{"formula": "AlCdZr2Ni4In2", "sg": "Amm2", "xc": "PBEsol", "remark": "doubtful: the cell and its end members may not have kept one structure", "energy of mixing from CdZrNi2In and AlZrNi2In in the Cmmm structure [meV/atom]": 2.405}